HSE run on an N vacancy near the interface of Al2SiO5 on GaN(0001), 0.8 Å into the GaN from interface 2, the N face, (000-1), of GaN against Al2SiO5, at a site bonded to 3 Ga + 1 Si (remark: one site in one model; this method missed its lab check) finished: isotropic HFCC (69Ga) of the atom with the largest spin population, charge state 0 = 2210.9 MHz
HSE run on interstitial H near the interface of amorphous SiO2 on β-Ga2O3(-201), 5.2 Å into the β-Ga2O3 from interface 1, bonded to 1 O at charge +1, bonded to 1 Ga at charge -1 (remark: one site in one model; the H stays a proton, with its electrons on the stack's own atoms; this method missed its lab check) finished: isotropic HFCC (69Ga) of the atom with the largest spin population, charge state 0 = 2383.2 MHz
HSE run on V_N near the interface of coherently strained Al₀.₅Ga₀.₅N on GaN(0001), depth 4.2 Å in GaN, interface 1 = Ga-polar (0001) GaN meeting Al₀.₅Ga₀.₅N, 4 Ga nearest neighbours (remark: one site in one model; this method missed its lab check) finished: isotropic HFCC (69Ga) of the atom with the largest spin population, charge state +2 = 78.0 MHz
HSE run on substitutional Ga on the As site near the interface of Al₂O₃ on In₀.₅Ga₀.₅As(110), In₀.₅Ga₀.₅As side of interface 2 (lower (110) face, against Al₂O₃), 9.1 Å deep, coordinated by 2 Ga + 2 In (remark: one site in one model; this method missed its lab check) finished: isotropic HFCC (69Ga) of the atom with the largest spin population, charge state +1 = -64.0 MHz
HSE run on V_N–H complex near the SiO₂/polar Al₀.₂₅Ga₀.₇₅N interface, within Al₀.₂₅Ga₀.₇₅N at 1.3 Å from interface 1, formed by SiO₂ and the metal-polar (0001) surface of Al₀.₂₅Ga₀.₇₅N (remark: one site in one model; its depth differs with its charge; this method missed its lab check) finished: isotropic HFCC (69Ga) of the atom with the largest spin population, charge state -1 = 4419.9 MHz
HSE run on F on N's site with added H near the interface of Si3N4 on the polar faces of GaN, 6.1 Å from the Si₃N₄/Ga-face GaN(0001) interface (interface 1), on the GaN side (remark: one site in one model; this method missed its lab check) finished: isotropic HFCC (69Ga) of the atom with the largest spin population, charge state +2 = 1952.1 MHz